Calculated properties

r2SCAN+rVV10 run on a single Cu adatom on Rh(111) under 3% of biaxial tension (remark: not checked against measurements; the slab's magnetism may be an artefact) finished: adatom migration barrier for hopping in the most favorable direction = 0.123 eV
RPBE run on isolated Ru adatom on 2 ML of pseudomorphic Co on Cu(111) (remark: not checked against measurements; the added element's arrangement is assumed) finished: adatom migration barrier for hopping in the most favorable direction = 0.072 eV
PBEsol run on W adatom on Pt(111) (remark: the same calculation in r2SCAN+rVV10 missed its lab check on barriers) finished: adatom migration barrier for hopping in the most favorable direction = 0.420 eV, exchange diffusion barrier with a surface atom = 1.258 eV
r2SCAN+rVV10 run on single Ru adatom on the W(110) surface alloy with 25 at.% Ga in the outermost layer (remark: not checked against measurements; the added element's arrangement is assumed) finished: adatom migration barrier for hopping in the most favorable direction = 1.193 eV, exchange diffusion barrier with a surface atom = 0.946 eV
rev-vdW-DF2 run on isolated nickel adatom on Ru(0001) at full hydrogen coverage of the fcc hollows (remark: the same calculation in r2SCAN+rVV10 missed its lab check on barriers) finished: adatom migration barrier for hopping in the most favorable direction = 0.382 eV
r2SCAN+rVV10 run on Ru adatom on Zn(0001) (remark: this method missed its lab check on barriers; the adatom is partly embedded, or the surface buckles under it) finished: adatom migration barrier for hopping in the most favorable direction = 0.676 eV
RPBE run on single Cu adatom on a pseudomorphic Cu monolayer on Co(0001) (remark: not checked against measurements; the added element's arrangement is assumed) finished: adatom migration barrier for hopping in the most favorable direction = 0.042 eV
RPBE run on isolated Cu_ad on Ir(111) (biaxial tension, ε = 1.5%) (remark: not checked against measurements) finished: adatom migration barrier for hopping in the most favorable direction = 0.138 eV
RPBE run on one P adatom on pristine θ-TaN(0001) with Ta termination (remark: the same calculation in r2SCAN+rVV10 missed its lab check on barriers) finished: adatom migration barrier for hopping in the most favorable direction = 0.678 eV
PBEsol run on a single Si adatom on graphene (remark: the same calculation in r2SCAN+rVV10 missed its lab check on barriers) finished: adatom migration barrier for hopping in the most favorable direction = 0.067 eV
PBEsol run on single Zr adatom on one-layer MoS2 (remark: the same calculation in r2SCAN+rVV10 missed its lab check on barriers; the adatom is metastable, as it's lower once it enters or rearranges the surface; it may sink or react before it hops; assumes that the spin changes freely along the path) finished: adatom migration barrier for hopping in the most favorable direction = 0.667 eV
RPBE run on single Mo adatom on the Ta(110) surface alloy with 25 at.% Co in the outermost layer (remark: not checked against measurements; the adatom is metastable, as it's lower once it enters or rearranges the surface; the slab's magnetism may be an artefact; the added element's arrangement is assumed) finished: adatom migration barrier for hopping in the most favorable direction = 1.644 eV, exchange diffusion barrier with a surface atom = 0.283 eV
r2SCAN+rVV10 run on a single Cu adatom on TiN(111), with a full layer of O in the places of the next N, and H on one O in three (remark: this method missed its lab check on barriers; the adatom is only metastable, as it can react with the surface; an idealized termination) finished: adatom migration barrier for hopping in the most favorable direction = 0.135 eV
rev-vdW-DF2 run on isolated Au adatom on the bare AlN(10-10) surface (remark: the same calculation in r2SCAN+rVV10 missed its lab check on barriers) finished: adatom migration barrier for hopping in the most favorable direction = 0.369 eV, adatom migration barrier for hopping in the second most favourable direction = 0.698 eV
RPBE run on a single Co adatom on Al(111) (remark: the same calculation in r2SCAN+rVV10 missed its lab check on barriers; functionals disagree on its spin) finished: adatom migration barrier for hopping in the most favorable direction = 0.163 eV
HSE06//r2SCAN+rVV10 run on isolated H adatom on the bare GaN(10-10) surface (remark: the same calculation in r2SCAN+rVV10 missed its lab check on barriers) finished: adatom migration barrier for hopping in the most favorable direction = 2.160 eV, adatom migration barrier for hopping in the second most favourable direction = 2.719 eV
r2SCAN+rVV10 run on a single Ag adatom on monolayer WSe2 (remark: this method missed its lab check on barriers) finished: adatom migration barrier for hopping in the most favorable direction = 0.063 eV
PBEsol run on a single Co adatom on Si(111), with one F on each top Si atom (remark: the same calculation in r2SCAN+rVV10 missed its lab check on barriers; the adatom is metastable, as it's lower once it enters or rearranges the surface; it may sink or react before it hops; it lies within the top layers, so is no ordinary adatom; an idealized termination) finished: adatom migration barrier for hopping in the most favorable direction = 1.550 eV
r2SCAN+rVV10 run on Mo/Pd(2 ML)/Mo(110) with the overlayer pseudomorphic, single adatom (remark: not checked against measurements; a lower route may have been missed; a lower site may have been missed; the adatom is metastable, as it's lower once it enters or rearranges the surface; it may sink or react before it hops; the adatom is partly embedded, or the surface buckles under it; the added element's arrangement is assumed) finished: adatom migration barrier for hopping in the most favorable direction = 0.704 eV
RPBE run on a single Ir adatom on bare TaC(100) (remark: the same calculation in r2SCAN+rVV10 missed its lab check on barriers) finished: adatom migration barrier for hopping in the most favorable direction = 0.601 eV
RPBE run on Os monomer on Os(0001) (remark: the same calculation in r2SCAN+rVV10 missed its lab check on barriers) finished: adatom migration barrier for hopping in the most favorable direction = 0.761 eV
r2SCAN+rVV10 run on Ni adatom on Ti(0001) (remark: this method missed its lab check on barriers) finished: adatom migration barrier for hopping in the most favorable direction = 0.118 eV
r2SCAN+rVV10 run on N adatom on Ni(111) (remark: this method missed its lab check on barriers) finished: adatom migration barrier for hopping in the most favorable direction = 0.555 eV
RPBE run on C adatom on Ag(111) (remark: the same calculation in r2SCAN+rVV10 missed its lab check on barriers) finished: adatom migration barrier for hopping in the most favorable direction = 0.142 eV